When v_S⁰ (site 2 of 2) in monoclinic Ge7S2Se3Te2 in Cm, #8 (42-atom supercell) is calculated with r²SCAN, the computed energy of the lowest unoccupied state relative to the highest occupied state is 0.073 eV.
We ran PET-OMAD-S (machine-learned potential) on Si_C in hexagonal Nb2CN in P-6m2, #187 (site fraction 1/8) and found that its substitutional energy is 3.7 eV.